Computed values

Within HSE06 (partly with r2SCAN force constants) + T-matrix and Boltzmann transport, interstitial Na in zinc-blende GeSi in F-43m (ordered model, charge +1, no free-carrier scattering, 1e20 defects/cm³) (remark: the same calculation in r2SCAN missed its lab check on dopants that give free carriers; the real, disordered material conducts heat much less well) is found to have a mean phonon scattering rate at 0.5 THz due solely to defect-induced IFC changes of 0.0026 ns⁻¹, a mean phonon scattering rate at 1 THz due solely to defect-induced IFC changes of 0.045 ns⁻¹, a mean phonon scattering rate at 1.5 THz due solely to defect-induced IFC changes of 0.27 ns⁻¹, a mean phonon scattering rate at 2 THz due solely to defect-induced IFC changes of 1.2 ns⁻¹, a mean phonon scattering rate at 3 THz due solely to defect-induced IFC changes of 33 ns⁻¹ and a mean phonon scattering rate at 4 THz due solely to defect-induced IFC changes of 78 ns⁻¹. YGaI in P-3m1 (r2SCAN structure) was studied in HSE06 (remark: without dispersion, so weakly bound layers or chains may lie too far apart; its Fermi surface is small, so slight doping could change this greatly), where its average carrier speed at the Fermi level equals 2.64 ×10⁵ m/s.